Computed values

bare θ-TaN(0001), ending in Ta, surface Ta atom (bonded to 3 N, and to 2 C and Mo of the adsorbate; level with the adsorbate-free surface's top heavy atom) beside reacted Mo(CO)6 (split into C5MoO5 (on Ta) and CO (on Ta)), coverage 1.12 per nm² by RPBE ΔSCF on r2SCAN+rVV10 geometries (remark: its lab check passed, but had no case like this; the surface is metastable, as it has a lower form; other products may be lower) → Ta 4f7/2 core-level shift with respect to the substrate line -0.32 eV
Ge(100)-(2×1):H with H–Ge–Ge–H dimers, Ta atom (in C8H24N4Ta; bonded to 4 N, and to Ge of the surface) of the adsorbed product of the step Ge-H* + Ta(NMe2)5 → Ge-Ta(NMe2)4* + HNMe2, adsorbed at an areal density of 0.78/nm² by PBEsol ΔSCF on r2SCAN+rVV10 geometries (remark: not checked against measurements; the product may have lower forms; less sure, as electrons probably drifted into a level that the hole pulls down; less sure for a transition metal in a compound) → core-level Ta 4f7/2 binding-energy shift relative to Ta bonded to 5 N in gaseous Ta(NMe2)5 0.40 eV
hydroxylated m-HfO2(-111) termination (per nm²: 2.3 terminal OH, 2.3 μ-OH, 2.3 H2O), Ta atom (in C8H24N4Ta; bonded to 4 N, and to 2 O of the surface) of the adsorbed product of the step O-H* + Ta(NMe2)5 → O-Ta(NMe2)4* + HNMe2, adsorbed at an areal density of 0.76/nm² by PBEsol ΔSCF on r2SCAN+rVV10 geometries (remark: not checked against measurements; the product may have lower forms; less sure for a transition metal in a compound) → core-level Ta 4f7/2 binding-energy shift relative to Ta bonded to 5 N in gaseous Ta(NMe2)5 0.75 eV
dried amorphous SiO2 substrate with exposed, strained silicon sites and 1.4 × 10¹⁴ free OH groups per cm², Ta atom (bonded to 5 N, and to O of the surface) of intact adsorbed Ta(NMe2)5, adsorbed at an areal density of 0.69/nm² by PBEsol ΔSCF on r2SCAN+rVV10 geometries (remark: not checked against measurements; one small patch, and a learned potential made the glass; the surface is metastable, as it has a lower form; at best metastable, as a reacted form is lower; less sure for a transition metal in a compound) → core-level Ta 4f7/2 binding-energy shift relative to Ta bonded to 5 N in gaseous Ta(NMe2)5 1.88 eV
pristine (101) facet of anatase TiO2, Ta atom (in C8H24N4Ta; bonded to 4 N, and to 3 O of the surface) of the adsorbed product of the step Ta(NMe2)5 → Ta(NMe2)4* + NMe2*, adsorbed at an areal density of 0.86/nm² by PBEsol ΔSCF on r2SCAN+rVV10 geometries (remark: not checked against measurements; the product may have lower forms; less sure for a transition metal in a compound) → core-level Ta 4f7/2 binding-energy shift relative to Ta bonded to 5 N in gaseous Ta(NMe2)5 2.11 eV
bare GaAs (110) substrate, Ta atom (bonded to 5 Cl, and to As of the surface) of intact adsorbed TaCl5, adsorbed at an areal density of 0.74/nm² by PBEsol ΔSCF on r2SCAN+rVV10 geometries (remark: not checked against measurements; less sure, as electrons probably drifted into a level that the hole pulls down; less sure for a transition metal in a compound) → Ta 4f7/2 core-level shift with respect to Ta bound to 5 Cl atoms in gaseous TaCl5 -2.75 eV